According to DD-PBE0 on HSE06 geometries, Sc on Al's site next to a vacancy of N in wurtzite AlN (P63mc) (charge -2, spin 1/2, about C1 symmetry, nucleus: N with 4 Al at 1.86 to 1.97 Å, 3.53 Å from the atom with the most spin) (remark: the sign means little, as η is near 1) has a quadrupole coupling eQVzz/h of ¹⁴N of -0.23 MHz.